Relaxed structures from a DFT study of interstitial O at the Si core of the basal 90° Shockley partial in SiC (P63mc)

They can include metastable forms and reference structures, such as a clean host or a free molecule. Learned potentials proposed many of the starting structures, and made any amorphous part.

The defect in the dipole's cell (C448OSi448, charge +1, net moment 1 μB), relaxed in r2SCAN:
897
Lattice="19.5527 -20.1928 -1.5565 17.7566 20.1928 1.5522 0 0 12.3107" pbc="T T T"
Si 8.973 -2.388 -0.184
C 8.89 -5.507 -0.063
C 17.586 -17.963 -0.012
Si 19.38 -17.339 -0.008
C 19.458 -15.447 -0.01
Si 15.948 -14.79 -0.012
Si 21.248 -14.821 -0.011
C 15.972 -12.903 -0.012
C 21.285 -12.918 -0.013
Si 14.206 -12.276 -0.012
Si 19.515 -12.285 -0.012
Si 24.854 -12.307 -0.02
C 14.204 -10.405 -0.013
C 19.521 -10.393 -0.011
C 24.866 -10.394 -0.014
Si 12.428 -9.793 -0.015
Si 17.743 -9.764 -0.011
Si 23.085 -9.752 -0.012
Si 28.434 -9.76 -0.017
C 12.411 -7.92 -0.019
C 17.72 -7.872 -0.01
C 23.077 -7.84 -0.009
C 28.444 -7.829 -0.011
Si 8.883 -7.355 -0.036
Si 14.169 -7.284 -0.012
Si 19.489 -7.239 -0.009
Si 24.859 -7.194 -0.008
Si 30.239 -7.211 -0.02
C 14.128 -5.408 -0.008
C 19.434 -5.348 -0.006
C 24.832 -5.278 -0.002
C 30.27 -5.295 -0.026
Si 10.643 -4.889 -0.019
Si 5.411 -4.814 -0.021
Si 15.871 -4.749 -0.006
Si 21.198 -4.703 -0.007
Si 32.092 -4.697 -0.014
Si 26.625 -4.617 0.026
C 10.651 -3.058 -0.009
C 5.493 -2.927 -0.019
C 15.769 -2.858 0.002
C 21.078 -2.806 -0.009
C 32.183 -2.791 -0.019
Si 13.983 -2.255 0.004
Si 3.794 -2.238 0.011
Si 19.255 -2.196 -0.004
Si 24.638 -2.104 0.02
Si 30.403 -2.116 -0.031
C 13.777 -0.367 0.028
C 19.036 -0.311 -0.004
C 36.017 -0.303 -0.002
C 26.574 -2.682 0.082
C 4.059 -0.345 0.072
Si 5.935 0.244 0.123
Si 11.985 0.228 0.071
Si 27.399 0.491 0.29
Si 9.403 0.204 1.202
C 8.072 -3.03 1.363
O 26.249 0.097 1.424
C 8.965 2.096 1.413
C 20.237 -17.979 1.534
C 22.122 -15.464 1.529
C 16.81 -15.431 1.528
Si 18.59 -14.805 1.528
Si 23.923 -14.848 1.522
C 13.323 -12.889 1.526
C 18.624 -12.91 1.527
C 23.955 -12.936 1.521
Si 16.858 -12.28 1.527
Si 22.18 -12.292 1.526
C 11.547 -10.417 1.524
C 16.86 -10.398 1.527
C 22.192 -10.39 1.527
C 27.54 -10.405 1.522
Si 9.771 -9.811 1.522
Si 15.084 -9.777 1.526
Si 20.409 -9.759 1.528
Si 25.761 -9.751 1.525
C 9.764 -7.947 1.51
C 15.062 -7.895 1.526
C 20.392 -7.858 1.53
C 25.764 -7.827 1.529
Si 11.528 -7.327 1.525
Si 16.823 -7.256 1.529
Si 22.167 -7.222 1.53
Si 27.551 -7.187 1.533
C 6.258 -5.458 1.515
C 11.508 -5.467 1.529
C 16.77 -5.371 1.533
C 22.118 -5.324 1.533
C 27.564 -5.264 1.543
Si 8.03 -4.879 1.457
Si 13.24 -4.788 1.53
Si 18.523 -4.725 1.533
Si 23.891 -4.671 1.533
Si 29.399 -4.672 1.53
C 2.893 -2.871 1.542
C 13.165 -2.898 1.542
C 18.407 -2.831 1.537
C 23.766 -2.771 1.537
C 29.486 -2.783 1.529
Si 6.374 -2.359 1.526
Si 11.393 -2.312 1.526
Si 16.602 -2.216 1.543
Si 21.922 -2.169 1.535
Si 33.129 -2.18 1.528
C 21.655 -0.283 1.534
C 33.363 -0.281 1.511
Si 19.859 0.332 1.541
Si 35.176 0.339 1.53
Si 30.077 0.403 1.51
Si 24.73 0.55 1.513
C 19.704 2.224 1.543
C 30.121 2.29 1.549
Si 5.185 2.798 1.544
Si 10.748 2.758 1.515
Si 16.142 2.823 1.547
Si 21.442 2.872 1.543
Si 31.886 2.906 1.538
C 5.25 4.7 1.536
C 10.685 4.661 1.531
C 16.061 4.713 1.543
C 21.384 4.753 1.545
C 31.93 4.783 1.541
Si 7.057 5.31 1.508
Si 12.466 5.316 1.539
Si 17.83 5.357 1.543
Si 23.133 5.41 1.548
Si 28.417 5.444 1.543
C 7.078 7.233 1.526
C 12.442 7.228 1.54
C 17.794 7.252 1.543
C 23.113 7.284 1.545
C 28.42 7.308 1.541
Si 10.653 7.855 1.537
Si 16.009 7.87 1.543
Si 21.336 7.89 1.543
Si 26.647 7.911 1.545
C 10.658 9.774 1.541
C 16.006 9.765 1.544
C 21.327 9.765 1.542
C 26.642 9.77 1.537
Si 14.229 10.401 1.543
Si 19.556 10.397 1.543
Si 24.866 10.381 1.539
C 24.866 12.247 1.534
C 14.254 12.308 1.546
C 19.573 12.287 1.544
Si 16.043 12.928 1.546
Si 21.348 12.898 1.542
C 16.101 14.823 1.549
C 21.392 14.78 1.543
Si 17.898 15.449 1.549
Si 27.702 -2.095 1.581
C 11.152 -0.422 1.592
C 1.351 -0.316 1.552
C 16.38 -0.331 1.56
Si 3.158 0.303 1.568
Si 14.559 0.285 1.584
C 3.357 2.195 1.551
C 14.373 2.178 1.551
C 24.861 2.383 1.552
Si 26.638 2.96 1.581
C 26.651 4.818 1.561
C 18.012 17.346 1.556
Si 16.266 17.993 1.552
C 28.418 -0.274 1.654
C 6.747 -0.523 1.758
C 8.277 -0.528 2.472
Si 8.808 -2.359 2.906
Si 8.882 -7.342 3.044
C 8.879 -5.483 3.02
Si 10.617 -4.833 3.049
Si 7.941 2.72 2.972
C 7.954 4.644 3.026
C 17.583 -17.964 3.068
Si 19.377 -17.338 3.071
C 19.456 -15.446 3.067
Si 15.951 -14.784 3.067
Si 21.246 -14.82 3.066
C 15.975 -12.901 3.066
C 21.283 -12.918 3.065
Si 14.207 -12.278 3.067
Si 19.513 -12.285 3.066
Si 24.856 -12.309 3.058
C 14.205 -10.408 3.065
C 19.52 -10.394 3.067
C 24.868 -10.395 3.063
Si 12.431 -9.798 3.063
Si 17.742 -9.766 3.067
Si 23.086 -9.753 3.066
Si 28.433 -9.759 3.064
C 12.417 -7.93 3.058
C 17.719 -7.874 3.068
C 23.078 -7.839 3.068
C 28.444 -7.828 3.073
Si 14.172 -7.285 3.063
Si 19.488 -7.24 3.069
Si 24.86 -7.194 3.068
Si 30.239 -7.212 3.076
C 14.131 -5.409 3.065
C 19.433 -5.35 3.072
C 24.834 -5.278 3.069
C 30.271 -5.295 3.085
Si 5.412 -4.819 3.064
Si 15.871 -4.747 3.072
Si 21.196 -4.706 3.072
Si 32.097 -4.704 3.074
Si 26.625 -4.611 3.066
C 5.499 -2.941 3.073
C 10.574 -2.939 3.056
C 15.766 -2.854 3.08
C 21.072 -2.811 3.075
C 32.195 -2.803 3.08
C 26.576 -2.662 3.06
Si 3.79 -2.248 3.081
Si 13.974 -2.248 3.086
Si 19.251 -2.196 3.078
Si 24.648 -2.111 3.053
Si 30.424 -2.133 3.072
C 13.691 -0.366 3.141
C 3.976 -0.35 3.11
C 19.026 -0.312 3.08
C 30.838 -0.254 3.059
C 36.011 -0.302 3.078
C 24.231 -0.241 3.083
Si 5.769 0.241 3.146
Si 0.515 0.322 3.095
Si 17.228 0.313 3.089
Si 22.44 0.36 3.104
Si 32.604 0.373 3.077
C 6.07 2.132 3.067
C 11.657 2.12 3.087
C 17.057 2.206 3.084
C 22.322 2.253 3.092
C 32.721 2.259 3.081
C 27.529 2.357 3.117
Si 2.494 2.833 3.093
Si 13.445 2.783 3.09
Si 18.808 2.847 3.083
Si 24.037 2.947 3.108
Si 34.501 2.876 3.08
Si 29.285 2.985 3.072
C 13.372 4.682 3.081
C 18.732 4.732 3.082
C 24.016 4.807 3.101
C 29.297 4.833 3.078
Si 9.757 5.28 3.065
Si 15.151 5.336 3.083
Si 20.489 5.378 3.084
Si 25.774 5.436 3.099
Si 31.07 5.432 3.077
C 9.757 7.21 3.075
C 15.119 7.24 3.082
C 20.459 7.264 3.082
C 25.767 7.301 3.086
Si 7.978 7.865 3.069
Si 13.331 7.86 3.081
Si 18.678 7.88 3.082
Si 23.99 7.902 3.084
Si 29.308 7.913 3.079
C 13.332 9.767 3.083
C 18.671 9.766 3.082
C 23.983 9.767 3.079
Si 11.554 10.417 3.081
Si 16.898 10.399 3.082
Si 22.21 10.39 3.08
C 11.571 12.342 3.084
C 16.92 12.297 3.084
C 22.218 12.269 3.08
Si 13.37 12.947 3.084
Si 18.702 12.918 3.084
Si 23.991 12.867 3.073
C 13.418 14.849 3.085
C 18.757 14.807 3.087
Si 20.543 15.427 3.084
Si 15.23 15.464 3.087
C 15.338 17.365 3.089
Si 18.918 17.979 3.095
Si 11.814 0.219 3.188
Si 27.793 0.545 3.244
Si 8.339 0.213 4.293
C 8.059 -3.009 4.496
Si 30.051 0.534 4.525
C 8.794 2.082 4.503
C 20.237 -17.977 4.608
C 22.122 -15.462 4.604
C 16.805 -15.435 4.606
Si 18.588 -14.807 4.607
Si 23.922 -14.847 4.597
C 13.322 -12.893 4.606
C 18.623 -12.912 4.605
C 23.954 -12.935 4.597
Si 16.857 -12.281 4.606
Si 22.18 -12.292 4.602
C 11.548 -10.415 4.601
C 16.859 -10.399 4.606
C 22.192 -10.391 4.604
C 27.539 -10.407 4.599
Si 9.772 -9.812 4.597
Si 15.083 -9.776 4.604
Si 20.41 -9.759 4.606
Si 25.761 -9.751 4.602
C 9.765 -7.949 4.583
C 15.061 -7.893 4.604
C 20.393 -7.858 4.607
C 25.762 -7.824 4.607
Si 11.527 -7.325 4.589
Si 16.822 -7.256 4.607
Si 22.169 -7.221 4.608
Si 27.545 -7.177 4.61
C 6.259 -5.464 4.597
C 11.506 -5.461 4.582
C 16.769 -5.372 4.61
C 22.123 -5.322 4.61
C 27.537 -5.236 4.619
Si 8.022 -4.87 4.556
Si 13.246 -4.8 4.604
Si 18.522 -4.726 4.612
Si 23.901 -4.669 4.61
Si 29.346 -4.613 4.607
C 2.896 -2.866 4.621
C 13.179 -2.92 4.614
C 18.404 -2.833 4.617
C 23.799 -2.768 4.609
C 29.349 -2.634 4.603
Si 11.412 -2.365 4.626
Si 6.379 -2.3 4.609
Si 16.603 -2.217 4.62
Si 21.93 -2.175 4.615
Si 33.143 -2.18 4.612
C 1.367 -0.317 4.642
C 16.392 -0.331 4.628
C 21.629 -0.298 4.622
C 33.385 -0.285 4.62
Si 14.584 0.287 4.642
Si 19.847 0.329 4.624
Si 35.183 0.338 4.623
Si 25.083 0.406 4.592
C 3.371 2.19 4.635
C 14.389 2.18 4.625
C 19.701 2.223 4.624
C 24.951 2.293 4.623
C 30.122 2.369 4.62
Si 10.679 2.685 4.599
Si 5.205 2.784 4.628
Si 16.15 2.826 4.624
Si 21.439 2.874 4.627
Si 31.898 2.933 4.619
C 10.652 4.621 4.61
C 5.257 4.689 4.615
C 16.065 4.715 4.621
C 21.382 4.756 4.625
C 26.662 4.821 4.637
C 31.934 4.8 4.618
Si 7.064 5.296 4.588
Si 12.448 5.297 4.616
Si 17.832 5.359 4.622
Si 23.129 5.422 4.63
Si 28.424 5.442 4.626
C 7.08 7.225 4.604
C 12.434 7.217 4.618
C 17.796 7.253 4.621
C 23.11 7.292 4.624
C 28.425 7.307 4.62
Si 10.651 7.855 4.614
Si 16.01 7.871 4.62
Si 21.334 7.893 4.622
Si 26.649 7.909 4.622
C 10.658 9.774 4.618
C 16.006 9.766 4.621
C 21.326 9.767 4.62
C 26.642 9.768 4.614
Si 14.23 10.403 4.621
Si 19.556 10.397 4.621
Si 24.868 10.383 4.616
C 14.254 12.311 4.623
C 19.572 12.286 4.622
C 24.867 12.252 4.611
Si 16.043 12.929 4.623
Si 21.348 12.897 4.62
C 16.101 14.824 4.625
C 21.391 14.778 4.621
Si 17.898 15.45 4.626
C 18.011 17.349 4.633
Si 16.264 17.993 4.631
Si 27.397 -2.07 4.652
C 6.595 -0.403 4.688
C 26.945 -0.216 4.716
Si 3.187 0.299 4.668
Si 26.668 2.964 4.662
C 11.02 -0.535 4.836
C 9.48 -0.556 5.513
Si 8.973 -2.388 5.971
C 17.585 -17.965 6.141
Si 19.379 -17.34 6.147
C 19.458 -15.448 6.145
Si 15.942 -14.794 6.145
Si 21.247 -14.821 6.144
C 15.97 -12.906 6.144
C 21.285 -12.918 6.142
Si 14.206 -12.275 6.143
Si 19.514 -12.286 6.144
Si 24.854 -12.307 6.135
C 14.204 -10.404 6.142
C 19.521 -10.394 6.144
C 24.866 -10.394 6.141
Si 12.428 -9.793 6.14
Si 17.742 -9.765 6.144
Si 23.085 -9.753 6.143
Si 28.433 -9.759 6.138
C 12.41 -7.92 6.136
C 17.719 -7.873 6.145
C 23.077 -7.84 6.146
C 28.443 -7.827 6.144
Si 8.883 -7.355 6.12
Si 14.169 -7.284 6.143
Si 19.488 -7.241 6.147
Si 24.859 -7.196 6.147
Si 30.238 -7.208 6.138
C 8.89 -5.507 6.092
C 14.128 -5.408 6.147
C 19.433 -5.351 6.149
C 30.266 -5.288 6.134
Si 10.644 -4.889 6.136
Si 5.411 -4.813 6.134
Si 32.089 -4.695 6.144
C 10.652 -3.058 6.146
C 5.494 -2.927 6.136
C 32.174 -2.786 6.14
Si 30.387 -2.125 6.13
C 24.242 -0.258 6.109
C 30.661 -0.229 6.098
Si 22.476 0.355 6.137
Si 32.531 0.372 6.136
C 11.683 2.121 6.142
Si 7.952 2.724 6.091
C 7.957 4.647 6.125
Si 9.757 5.284 6.144
Si 7.978 7.865 6.146
C 24.832 -5.28 6.153
Si 15.871 -4.749 6.15
Si 21.197 -4.708 6.15
Si 26.622 -4.614 6.18
C 15.768 -2.858 6.158
C 21.076 -2.814 6.154
C 26.571 -2.668 6.231
Si 13.983 -2.255 6.16
Si 3.795 -2.238 6.166
Si 19.252 -2.199 6.157
Si 24.641 -2.118 6.168
C 13.776 -0.367 6.184
C 4.06 -0.346 6.227
C 19.027 -0.314 6.168
C 36.025 -0.305 6.154
Si 11.984 0.228 6.226
Si 0.512 0.323 6.17
Si 17.219 0.311 6.174
C 6.1 2.141 6.184
C 17.055 2.205 6.167
C 22.34 2.248 6.153
C 32.701 2.255 6.156
C 27.512 2.357 6.217
Si 2.491 2.836 6.168
Si 13.457 2.795 6.154
Si 18.809 2.845 6.164
Si 24.058 2.937 6.156
Si 29.263 2.95 6.182
Si 34.491 2.871 6.159
C 13.377 4.689 6.156
C 18.732 4.731 6.162
C 24.024 4.802 6.157
C 29.293 4.815 6.165
Si 15.153 5.34 6.157
Si 20.49 5.377 6.163
Si 25.779 5.438 6.174
Si 31.063 5.425 6.161
C 9.758 7.212 6.152
C 15.121 7.241 6.158
C 20.458 7.264 6.161
C 25.768 7.303 6.163
Si 13.332 7.86 6.156
Si 18.678 7.88 6.16
Si 23.991 7.903 6.161
Si 29.309 7.917 6.157
C 13.333 9.765 6.158
C 18.671 9.766 6.16
C 23.983 9.768 6.156
Si 11.556 10.413 6.159
Si 16.898 10.399 6.16
Si 22.21 10.39 6.158
C 11.577 12.331 6.163
C 16.92 12.298 6.162
C 22.218 12.268 6.157
Si 13.373 12.945 6.164
Si 18.702 12.918 6.161
Si 23.992 12.864 6.152
C 13.424 14.847 6.167
C 18.757 14.808 6.164
Si 20.544 15.429 6.163
Si 15.233 15.463 6.166
C 15.345 17.362 6.171
Si 18.921 17.979 6.175
Si 5.936 0.244 6.278
Si 27.181 0.546 6.499
Si 9.403 0.204 7.357
C 8.073 -3.03 7.518
Si 8.03 -4.879 7.612
Si 25.081 0.534 7.564
C 8.965 2.096 7.569
C 20.239 -17.979 7.688
C 22.122 -15.464 7.684
C 16.809 -15.432 7.682
Si 18.589 -14.806 7.682
Si 23.923 -14.848 7.677
C 13.326 -12.885 7.683
C 18.624 -12.911 7.682
C 23.955 -12.936 7.676
Si 16.858 -12.28 7.682
Si 22.18 -12.292 7.681
C 11.548 -10.414 7.681
C 16.86 -10.398 7.682
C 22.192 -10.391 7.682
C 27.54 -10.405 7.677
Si 9.771 -9.81 7.678
Si 15.084 -9.777 7.682
Si 20.409 -9.76 7.683
Si 25.761 -9.752 7.68
C 9.764 -7.947 7.666
C 15.061 -7.895 7.681
C 20.391 -7.86 7.685
C 25.763 -7.828 7.685
Si 11.528 -7.327 7.681
Si 16.822 -7.257 7.684
Si 22.167 -7.224 7.686
Si 27.55 -7.187 7.687
C 6.258 -5.458 7.671
C 11.508 -5.467 7.684
C 16.769 -5.373 7.688
C 22.119 -5.328 7.688
C 27.559 -5.262 7.697
Si 13.239 -4.789 7.685
Si 18.522 -4.728 7.689
Si 23.892 -4.674 7.69
Si 29.389 -4.659 7.687
C 2.895 -2.872 7.697
C 13.164 -2.898 7.698
C 18.404 -2.835 7.694
C 23.776 -2.776 7.694
C 29.46 -2.759 7.688
Si 6.375 -2.359 7.681
Si 11.393 -2.312 7.681
Si 16.6 -2.218 7.7
Si 21.933 -2.176 7.692
Si 33.129 -2.179 7.684
C 11.151 -0.422 7.748
C 1.355 -0.317 7.707
C 16.374 -0.332 7.718
C 21.689 -0.292 7.691
C 33.375 -0.284 7.662
Si 3.16 0.303 7.723
Si 14.556 0.284 7.741
Si 19.879 0.33 7.699
Si 35.18 0.337 7.682
Si 29.939 0.397 7.688
C 3.358 2.195 7.706
C 14.372 2.178 7.707
C 19.717 2.222 7.699
C 30.087 2.287 7.711
C 24.911 2.383 7.705
Si 5.186 2.798 7.699
Si 10.748 2.758 7.671
Si 16.141 2.823 7.703
Si 21.459 2.868 7.697
Si 31.864 2.896 7.701
C 5.25 4.7 7.691
C 10.684 4.661 7.686
C 16.06 4.714 7.699
C 21.39 4.751 7.7
C 26.664 4.844 7.724
C 31.922 4.778 7.698
Si 7.057 5.31 7.664
Si 12.465 5.317 7.695
Si 17.828 5.358 7.699
Si 23.14 5.406 7.705
Si 28.425 5.457 7.702
C 7.078 7.233 7.682
C 12.441 7.228 7.696
C 17.794 7.252 7.699
C 23.116 7.282 7.7
C 28.425 7.318 7.696
Si 10.653 7.855 7.693
Si 16.009 7.871 7.698
Si 21.338 7.889 7.699
Si 26.649 7.913 7.7
C 10.657 9.774 7.697
C 16.006 9.765 7.699
C 21.328 9.765 7.697
C 26.642 9.772 7.692
Si 14.229 10.401 7.699
Si 19.557 10.397 7.698
Si 24.866 10.382 7.694
C 24.866 12.248 7.69
C 14.254 12.309 7.702
C 19.573 12.287 7.699
Si 16.044 12.928 7.702
Si 21.349 12.898 7.697
C 16.101 14.823 7.704
C 21.392 14.78 7.698
Si 17.898 15.448 7.705
C 18.013 17.345 7.711
Si 16.268 17.992 7.709
Si 27.665 -2.095 7.752
Si 26.66 2.993 7.752
C 6.746 -0.523 7.914
C 28.164 -0.236 7.871
C 8.277 -0.528 8.627
Si 8.808 -2.359 9.061
Si 7.941 2.72 9.127
C 17.586 -17.963 9.219
Si 19.377 -17.338 9.224
C 19.457 -15.446 9.222
Si 15.955 -14.78 9.222
Si 21.246 -14.819 9.221
C 15.978 -12.897 9.222
C 21.284 -12.917 9.22
Si 14.209 -12.277 9.223
Si 19.513 -12.285 9.221
Si 24.856 -12.309 9.213
C 14.206 -10.407 9.222
C 19.521 -10.394 9.222
C 24.867 -10.395 9.219
Si 12.431 -9.798 9.219
Si 17.742 -9.766 9.222
Si 23.085 -9.754 9.221
Si 28.433 -9.759 9.219
C 12.417 -7.93 9.215
C 17.719 -7.874 9.223
C 23.077 -7.841 9.224
C 28.444 -7.828 9.227
Si 8.882 -7.342 9.2
Si 14.171 -7.286 9.219
Si 19.488 -7.241 9.225
Si 24.859 -7.197 9.224
Si 30.238 -7.208 9.23
C 8.879 -5.483 9.175
C 14.13 -5.409 9.22
C 19.433 -5.352 9.228
C 24.833 -5.284 9.226
C 30.268 -5.288 9.238
Si 5.412 -4.819 9.22
Si 10.617 -4.833 9.205
Si 15.87 -4.748 9.227
Si 21.197 -4.708 9.227
Si 32.095 -4.7 9.229
Si 26.624 -4.622 9.227
C 5.499 -2.941 9.228
C 10.574 -2.939 9.212
C 15.764 -2.855 9.235
C 21.075 -2.816 9.228
C 32.192 -2.803 9.234
C 26.575 -2.686 9.223
Si 3.79 -2.248 9.236
Si 13.973 -2.249 9.242
Si 19.254 -2.2 9.231
Si 24.682 -2.117 9.204
Si 30.423 -2.116 9.225
C 19.03 -0.316 9.227
C 30.832 -0.25 9.17
C 36.017 -0.303 9.229
C 24.414 -0.231 9.169
Si 0.518 0.322 9.248
Si 17.23 0.312 9.241
Si 22.544 0.364 9.207
Si 32.58 0.361 9.209
C 6.07 2.132 9.223
C 11.656 2.12 9.242
C 17.059 2.205 9.237
C 22.348 2.249 9.238
C 32.718 2.254 9.231
Si 2.494 2.833 9.248
Si 13.445 2.783 9.246
Si 18.811 2.846 9.234
Si 34.495 2.873 9.232
Si 29.281 3 9.247
C 7.953 4.644 9.181
C 13.372 4.682 9.236
C 18.733 4.732 9.235
C 29.301 4.848 9.236
Si 9.757 5.28 9.22
Si 15.15 5.337 9.238
Si 20.491 5.378 9.236
Si 31.072 5.437 9.237
C 9.757 7.21 9.23
C 15.119 7.24 9.237
C 20.459 7.264 9.236
C 25.768 7.307 9.244
Si 7.978 7.865 9.224
Si 13.33 7.861 9.237
Si 18.678 7.88 9.237
Si 23.991 7.904 9.239
Si 29.31 7.917 9.236
C 13.331 9.768 9.238
C 18.671 9.766 9.237
C 23.983 9.768 9.234
Si 11.553 10.419 9.236
Si 16.898 10.399 9.238
Si 22.21 10.391 9.236
C 11.571 12.344 9.239
C 16.921 12.297 9.239
C 22.218 12.269 9.235
Si 13.37 12.949 9.239
Si 18.702 12.917 9.239
Si 23.991 12.867 9.228
C 18.758 14.807 9.242
C 13.418 14.851 9.24
Si 20.544 15.426 9.24
Si 15.23 15.464 9.243
C 15.337 17.364 9.244
C 13.689 -0.367 9.297
C 3.976 -0.35 9.266
Si 5.769 0.241 9.302
Si 11.813 0.219 9.343
C 27.529 2.373 9.296
Si 24.063 2.932 9.254
C 24.026 4.8 9.253
Si 25.778 5.443 9.258
Si 18.92 17.979 9.25
Si 27.878 0.563 9.582
Si 8.339 0.213 10.449
Si 29.996 0.539 10.627
C 9.765 -7.949 10.739
Si 11.527 -7.325 10.744
C 11.506 -5.461 10.738
Si 8.021 -4.87 10.711
C 8.058 -3.009 10.651
C 21.663 -0.294 10.724
C 8.794 2.082 10.658
Si 7.064 5.296 10.743
C 20.236 -17.977 10.763
C 22.121 -15.462 10.759
C 16.811 -15.432 10.761
Si 18.591 -14.806 10.762
Si 23.922 -14.847 10.752
C 13.321 -12.893 10.762
C 18.625 -12.911 10.761
C 23.954 -12.935 10.752
Si 16.859 -12.279 10.761
Si 22.18 -12.292 10.758
C 11.548 -10.417 10.759
C 16.86 -10.397 10.762
C 22.192 -10.391 10.76
C 27.539 -10.407 10.754
Si 9.772 -9.811 10.753
Si 15.084 -9.775 10.76
Si 20.41 -9.758 10.761
Si 25.761 -9.751 10.758
C 15.061 -7.893 10.76
C 20.393 -7.857 10.763
C 25.762 -7.825 10.763
Si 16.822 -7.256 10.762
Si 22.17 -7.22 10.763
Si 27.547 -7.178 10.766
C 6.258 -5.464 10.752
C 16.769 -5.372 10.765
C 22.126 -5.32 10.765
C 27.539 -5.242 10.776
Si 13.246 -4.8 10.759
Si 18.522 -4.726 10.766
Si 23.904 -4.664 10.764
Si 29.346 -4.609 10.764
C 2.896 -2.866 10.777
C 13.178 -2.92 10.77
C 18.405 -2.833 10.77
C 23.81 -2.757 10.76
C 29.348 -2.627 10.761
Si 11.412 -2.365 10.782
Si 6.378 -2.3 10.764
Si 16.603 -2.217 10.773
Si 21.94 -2.172 10.759
Si 33.145 -2.179 10.762
Si 27.386 -2.077 10.817
C 6.595 -0.403 10.843
C 1.365 -0.317 10.798
C 16.393 -0.331 10.779
C 33.392 -0.285 10.753
Si 3.186 0.299 10.823
Si 14.584 0.287 10.796
Si 19.865 0.33 10.753
Si 35.182 0.338 10.768
Si 25.106 0.405 10.776
C 3.371 2.19 10.79
C 14.389 2.18 10.779
C 19.705 2.222 10.771
C 24.952 2.295 10.791
C 30.149 2.388 10.773
Si 10.679 2.685 10.755
Si 5.205 2.784 10.783
Si 16.15 2.826 10.776
Si 21.443 2.872 10.768
Si 31.903 2.938 10.771
Si 26.668 2.968 10.821
C 10.652 4.621 10.766
C 5.257 4.689 10.771
C 16.065 4.715 10.775
C 21.383 4.754 10.774
C 26.662 4.826 10.801
C 31.944 4.808 10.773
Si 12.448 5.297 10.772
Si 17.832 5.359 10.775
Si 23.13 5.421 10.777
Si 28.424 5.445 10.784
C 7.08 7.225 10.759
C 12.433 7.217 10.773
C 17.796 7.253 10.775
C 23.11 7.291 10.776
C 28.424 7.31 10.777
Si 10.651 7.855 10.769
Si 16.01 7.871 10.775
Si 21.334 7.893 10.775
Si 26.649 7.912 10.779
C 10.657 9.774 10.773
C 16.007 9.766 10.776
C 21.326 9.767 10.775
C 26.642 9.77 10.77
Si 14.23 10.403 10.775
Si 19.556 10.397 10.776
Si 24.867 10.383 10.771
C 14.254 12.311 10.777
C 19.572 12.286 10.777
C 24.867 12.252 10.767
Si 16.044 12.929 10.778
Si 21.348 12.897 10.775
C 16.101 14.824 10.78
C 21.391 14.778 10.777
Si 17.898 15.449 10.781
C 18.013 17.348 10.787
Si 16.266 17.993 10.785
C 26.895 -0.234 10.94
C 11.02 -0.536 10.992
C 9.48 -0.556 11.669
C 30.72 -0.222 12.213
Si 7.952 2.724 12.246
C 24.179 -0.241 12.26
Si 0.508 0.324 12.325
Si 17.223 0.312 12.321
Si 22.428 0.359 12.267
Si 32.544 0.372 12.264
C 6.1 2.141 12.339
C 11.684 2.121 12.297
C 17.055 2.205 12.318
C 22.319 2.254 12.305
C 32.718 2.258 12.306
Si 2.49 2.836 12.323
Si 13.458 2.795 12.309
Si 18.809 2.844 12.314
Si 24.037 2.948 12.3
Si 29.283 2.947 12.327
Si 34.498 2.872 12.311
C 7.957 4.647 12.281
C 13.377 4.689 12.311
C 18.732 4.731 12.314
C 24.015 4.808 12.31
C 29.294 4.813 12.322
Si 9.757 5.284 12.3
Si 15.154 5.339 12.312
Si 20.49 5.377 12.314
Si 25.772 5.439 12.328
Si 31.067 5.425 12.313
C 9.758 7.212 12.307
C 15.121 7.241 12.313
C 20.459 7.263 12.315
C 25.766 7.303 12.32
Si 7.978 7.865 12.301
Si 13.332 7.859 12.311
Si 18.678 7.88 12.315
Si 23.989 7.903 12.316
Si 29.308 7.915 12.314
C 13.334 9.765 12.313
C 18.671 9.766 12.315
C 23.983 9.767 12.311
Si 11.556 10.413 12.313
Si 16.898 10.399 12.315
Si 22.21 10.39 12.313
C 11.578 12.33 12.316
C 16.92 12.298 12.317
C 22.218 12.268 12.313
Si 13.373 12.945 12.318
Si 18.702 12.918 12.317
Si 23.992 12.864 12.308
C 13.425 14.845 12.32
C 18.757 14.808 12.319
Si 20.543 15.429 12.318
Si 15.233 15.463 12.32
C 15.347 17.361 12.323
Si 18.92 17.979 12.33
C 27.522 2.325 12.372
